[rMS-RPBEl] tetragonal Au2RuZr in P4/mmm (remark: doubtful): electronic density of states near the Fermi level (within about 0.4 eV) = 0.227 states/eV per atom
[DFT-PBEsol] NbAuAl in P-6m2: electronic density of states near the Fermi level (within about 0.4 eV) = 0.627 states/eV per atom
[r²SCAN+SOC] trigonal Nb2ScB6 in P-31m, V_B× center, 54-atom cell: electronic density of states near the Fermi level (within about 0.4 eV) = 0.185 states/eV per atom
[vdW-DF2] tetragonal Al2Mo5Ti in P-4m2, Cd_Al center, 1 in 8: electronic density of states near the Fermi level (within about 0.4 eV) = 0.742 states/eV per atom
[DFT-r2SCAN] Ta6W5Al in C2/m, Zr substituting for W (site 3 of 3), 1 in 10: electronic density of states near the Fermi level (within about 0.4 eV) = 0.711 states/eV per atom
[r²SCAN+rVV10] tetragonal FeMnSr2O6 in P4/mmm: electronic density of states near the Fermi level (within about 0.4 eV) = 0.114 states/eV per atom, electron spin polarization in an energy window around EF = 42.06 %, largest local spin magnetic moment μ_spin = 3.251 μ_B
[DFT-PBEsol] orthorhombic UBC (uranium borocarbide) in Cmcm, B_i× center, 24-atom cell: electronic density of states near the Fermi level (within about 0.4 eV) = 1.101 states/eV per atom
[DFT-PBEsol] La2RhGe in Amm2, neutral B interstitial, 24-atom cell: electronic density of states near the Fermi level (within about 0.4 eV) = 0.758 states/eV per atom
[OFR2] tetragonal ZnTi4 in I4/mmm, Ta_Ti center (next to 12 Ti), 1 in 20: electronic density of states near the Fermi level (within about 0.4 eV) = 1.206 states/eV per atom
[DFT-PBEsol] triclinic Co3MoSiGe3 in P1: electronic density of states near the Fermi level (within about 0.4 eV) = 0.839 states/eV per atom, excess enthalpy over a mechanical mixture of R3 MoCo3Si4 and R3 MoCo3Ge4 = 8.748 meV per atom
[r²SCAN+rVV10+SOC] A15 Cr3Ir, Bi substituting for Ir, 1 in 8: electronic density of states near the Fermi level (within about 0.4 eV) = 1.191 states/eV per atom
[optPBE-vdW] tetragonal SnCuAg2S4 in I-4, O_i× center, 32-atom cell: electronic density of states near the Fermi level (within about 0.4 eV) = 0.545 states/eV per atom
[MS0] rhombohedral Mo3Cr3Ge2 in R32: electronic density of states near the Fermi level (within about 0.4 eV) = 0.634 states/eV per atom
[DFT-HSE06] V2Ru in I4/mmm: electronic density of states near the Fermi level (within about 0.4 eV) = 0.558 states/eV per atom
[r²SCAN+rVV10] cubic MoNb2Ti in Fm-3m, W_Nb center, 1 in 32: electronic density of states near the Fermi level (within about 0.4 eV) = 1.326 states/eV per atom
[r²SCAN-L] orthorhombic AuAg5Ge2 in Amm2: electronic density of states near the Fermi level (within about 0.4 eV) = 0.291 states/eV per atom
[DFT-r2SCAN] monoclinic Hf8CN7 in P2/m, V_N× center (site 3 of 5), 32-atom cell: electronic density of states near the Fermi level (within about 0.4 eV) = 0.247 states/eV per atom
[SG4] orthorhombic GaCu2AgS4 in Pmn21, Cd_Ga center, 1 in 4: electronic density of states near the Fermi level (within about 0.4 eV) = 0.676 states/eV per atom
[rev-vdW-DF2] tetragonal PtRh in I41/amd, V_Pt× center, 32-atom cell: electronic density of states near the Fermi level (within about 0.4 eV) = 1.575 states/eV per atom
[DFT-HSE06] monoclinic Ge3SiC in Cm, N_C center (next to 3 Ge and 1 Si), 1 in 6: electronic density of states near the Fermi level (within about 0.4 eV) = 0.085 states/eV per atom
[HISS] tetragonal Ni5V4 in I4/mmm, Co_Ni center (next to 8 Ni and 4 V), 1 in 15: electronic density of states near the Fermi level (within about 0.4 eV) = 0.642 states/eV per atom
[DFT-PBEsol] tetragonal Ni2MoW in P4/mmm, vanadium substituting for tungsten, 1 in 8: electronic density of states near the Fermi level (within about 0.4 eV) = 0.957 states/eV per atom
[HISS] monoclinic Ti3Hf5C8 in Cm, N_C center (site 4 of 8), 1 in 24: electronic density of states near the Fermi level (within about 0.4 eV) = 0.085 states/eV per atom
[DFT-HSE06] A15 SnV3, Sb_Sn center, 1 in 8: electronic density of states near the Fermi level (within about 0.4 eV) = 0.801 states/eV per atom